{"formula": "tetragonal yttrium platinum silicide YPt5Si", "sg": "P4/mmm", "xc": "DFT-r2SCAN", "crystal density [g/cc]": 15.74, "decomposition energy ΔEd (compound minus competing phases) [meV per atom]": -25, "cohesive energy per atom [eV/atom]": 6.28, "DOS at EF [per eV per atom]": 0.22}
{"formula": "monoclinic Na2NbO2(AsO4)", "sg": "C2/c", "xc": "DFT-r2SCAN", "atomic volume [Å³/atom]": 13.6}
{"formula": "monoclinic H6Si2C2O3", "sg": "C2", "xc": "r2SCAN+rVV10", "crystal density [g/cc]": 1.56, "decomposition energy ΔEd (compound minus competing phases) [meV per atom]": 27, "cohesive energy per atom [eV/atom]": 4.87}
{"formula": "monoclinic scandium hafnium titanium carbide Sc3Hf2TiC4", "sg": "C2/m", "case": "dilute O solute", "xc": "DFT-r2SCAN", "ΔH_sol(O on C site) [eV]": -6.62, "heat of solution of oxygen on the carbon sublattice at the solubility limit [eV]": 0.23, "volume change per O atom substituting for C [Å^3]": -4.1}